First-principles data

According to PBEsol, the band of the O-H stretch of hydrogen-bonded OH bonded to Si (one mode per cell) at the reacting site after the step O-H* + RuCp2 → O-Ru(C5H5)* + CpH on alpha-cristobalite SiO2 (101) surface carrying 4.9 × 10¹⁴ single silanols/cm² (1.6 nm² supercell) (remark: such values missed their lab check in r2SCAN+rVV10; the product may have lower forms) has a harmonic vibrational wavenumber ν̃ of 3279 cm-1.
According to r²SCAN, a substitutional Sn impurity neighboring N at an interstitial site (Sn(Si)–N(i)) in Si (silicon) (charge -1, Cs symmetry, local vibrational mode: the 2nd highest of 3) has an ω_harm of 761 cm-1, a harmonic wavenumber for a supercell of 64 lattice sites with single-k-point sampling of 748 cm-1, a harmonic vibrational frequency with the defect's ¹⁴N replaced by ¹⁵N of 742 cm-1 and a harmonic frequency with one ²⁸Si atom 1.75 Å from the defect's N replaced by ³⁰Si of 756 cm-1.